We ran N12 on orthorhombic iridium copper nitride IrCuN4 (space group No. 65) and found that its average volume per atom is 10 A^3/atom.
When rhombohedral MgHg3S2Se2 (space group No. 160) is calculated with PBEsol+D3(BJ), the single-crystal elastic constant C44 is 8.39 GPa, the polycrystalline Poisson's ratio ν (Hill average) is 0.421, the longitudinal wave speed c_L in a polycrystal is 3.288 km/s, the S-wave velocity of the polycrystalline material is 1.216 km/s and the Debye temperature derived from elastic moduli is 138.8 K.
When TaAl (phase not stated) is measured, the formation enthalpy is -19.2 kcal/mol (298 K). We ran PET-OMat-S (machine-learned potential) on cubic Ta-Al compound TaAl (space group No. 221) and found that its heat of formation is 0.1 eV atom⁻¹.
Measurements on unstrained Sr2MoO4 (K2MgF4 type, I4/mmm) find a = 3.92, c = 12.84 Å. We ran DFT-r2SCAN on layered perovskite Sr2MoO4 (space group I4/mmm) (+2% uniaxial strain along [001]) and found that its cell length a is 3.882 angstrom, its c lattice constant is 13.22 angstrom, its mass density is 5.585 g/cm^3, its mean nearest-neighbor separation is 2.155 angstrom, its shortest Mo nearest-neighbour distance is 1.941 angstrom and its longest Mo–neighbour distance in the first coordination sphere is 2.144 angstrom.
When ZrSeTe (space group P21/m) is calculated with PET-MAD-S 1.6 (machine-learned potential) (remark: doubtful: it includes the strain energy of another functional's geometry), the heat of formation is -1.3 eV atom⁻¹.
When tetragonal calcium lead molybdenum oxide CaPbMo2O8 (space group No. 82) is calculated with DD-RSH-CAM, the calculated E_g (direct) is 5.303 eV.
We ran DFT-r2SCAN on rhombohedral Ba-Pt-Ni compound Ba2PtNi3 (space group No. 166) (under uniaxial strain of +2% in the [0001] direction, other dimensions fixed) and found that its mean nearest-neighbor separation is 2.882 angstrom, its shortest Ba nearest-neighbour distance is 3.194 angstrom and its longest Ba–neighbour distance in the first coordination sphere is 3.342 angstrom.
We ran PET-OMat-S (machine-learned potential) on rhombohedral molybdenum iron iridium germanide MoFeIrGe (space group No. 160) and found that its B_0 is 192 GPa.
In experiments on Fe3Al (Fm-3m), a = 5.78 Å (DO3, quoted for 25-35 at.% Al) and the density is 6.67 g/cm³ (ordered bcc). We ran DFT-PBEsol on cubic Fe-Al compound Fe3Al (space group No. 225) and found that its cell length a is 5.662 angstrom, its mass density is 7.119 g/cm^3, its mean nearest-neighbor separation is 2.452 angstrom, its shortest Al nearest-neighbour distance is 2.452 angstrom and its longest Al–neighbour distance in the first coordination sphere is 2.452 angstrom.
We ran HISS on Ti2Co5NiAl4 (space group I4/mmm) (+1% uniaxial strain along [001]) (remark: doubtful: the cells may differ in a second way, such as a distortion that only some of them made, so their differences needn't come from the stated change) and found that its density of states N(E) averaged over approximately E_F ± 0.4 eV is 0.347 states/eV per atom, its elastic strain energy is -8.451 meV per atom and its uniaxial normal stress (compression negative) is -5.555 GPa.
We ran HSEsol on tetragonal yttrium aluminum sulfide Y4AlS3 (space group No. 139) and found that its lowest optical-branch frequency at the BZ center (negative for an imaginary mode) is 103.8 cm⁻¹.
When orthorhombic Ca-In-Sn compound CaInSn4 (space group No. 71) is calculated with DFT-r2SCAN, the mass density is 6.218 g/cm^3, the mean nearest-neighbor separation is 3.100 angstrom, the cell length a is 4.514 angstrom, the cell parameter along the b axis is 6.876 angstrom, the c lattice constant is 10.84 angstrom and the ⟨d⟩ from the Ca site to its 14 NNs is 3.597 angstrom.